- Rh2 Y2 Zn1 (#71), Al_Zn center, x_Al = 25%: r2SCAN+D3(BJ)-ATM mean density of states in a window of roughly ±0.4 eV centred on EF 0.484 states/eV per atom
- Ag1 Pt5 (#65): r²SCAN mean density of states in a window of roughly ±0.2 eV centred on EF 1.023 states/eV per atom
- Mg2Zn5Te7 (Imm2), neutral Zn vacancy (site 2 of 3), 28-atom cell, from the pure elements: DFT-LDA (remark: doubtful: it includes the strain energy of another functional's geometry) formation energy E_f 2.6 eV
- Ga1 Mn1 Pd14 (#123), neutral H_i center, 32-atom simulation cell, with respect to the elemental phases: MACE-MPA-0 (machine-learned potential) formation energy E_f -0.3 eV